Simulation summary

Compound  Symmetry  Case  Method  Result
SnSi7 (tin silicide)  #146  biaxial ε_∥ = +1.5%, (0001) plane  MS2  computed energy gap 0.00 eV
SnSi3 (tin silicide)  #156  biaxial ε_∥ = +0.75%, (0001) plane  DFT-PBEsol  V/N 23.5 Å³ per atom